First-principles data

r2SCAN predicts that a neutral titanium-on-zirconium antisite in ordered Zr0.5Ti0.5Si2 (space group F222) (36 atoms per supercell) has a density of states within about 0.4 eV of the Fermi level of 0.339 states/eV per atom.
r2SCAN gives a neutral cobalt-on-aluminum antisite (10-fold site) in Al4CoRu (space group R-3m) (24 atoms per supercell) a density of states within about 0.4 eV of the Fermi level of 0.494 states/eV per atom, a spin polarisation near the Fermi level of -9.39 %, a net spin moment of the cell of 2.324 μB and a largest spin moment on one atom of 1.769 μB.
PBEsol+D3 predicts that GaBi2SbTe6 (space group Cm) has a density of states within about 0.4 eV of the Fermi level of 0.347 states/eV per atom.
LDA gives a neutral molybdenum vacancy defect in MoB2 (molybdenum diboride) (space group P63/mmc) (48 atoms per supercell) a density of states within about 0.4 eV of the Fermi level of 0.283 states/eV per atom.
As measured, Fe2O3 (R-3c) has an ordered moment of 4.9 μB (α, for Fe, 4.2 K). PBEsol predicts that alpha-ferric oxide (space group R-3c) has a density of states within about 0.4 eV of the Fermi level of 0.766 states/eV per atom, a spin polarisation near the Fermi level of -77.12 % and a largest spin moment on one atom of 0.939 μB.
PBEsol predicts that a molybdenum substitutional on hafnium (site 2 of 3) in TaHfCN (space group P1) (substituted fraction x = 1/6) has a density of states within about 0.4 eV of the Fermi level of 0.312 states/eV per atom.
WC gives a neutral Au vacancy in AuCd (space group R-3m) (32-atom cell) a density of states within about 0.4 eV of the Fermi level of 0.288 states/eV per atom.
r2SCAN predicts that NbSiC2 (space group Cm) (at a (11-20) biaxial strain of +1.2%, indices referred to the ordered structure's axes) has a density of states within about 0.4 eV of the Fermi level of 0.267 states/eV per atom.